Simulation summary

- Li₃TaS₄ (#121): HSE06 atomic volume 21.8 A^3/atom
- MnF (R-3m), double counting: following, kelvin: 600: PBEsol+DMFT at 600 K relative DMFT spectral weight of the magnetic ions at the poorer gap edge (taken as 0 for no gap or a gap set by a wide band) 0.0 %